DFT results

the reaction cyclo[CH(O)CH2CH2CHCHCH]* + O* → cyclo[CH(O)CH2CHCHCHCH]* + OH* on Ru(10-15) / rev-vdW-DF2 (remark: this method missed its lab check) / activation barrier with respect to the separately adsorbed reactants 1.39 eV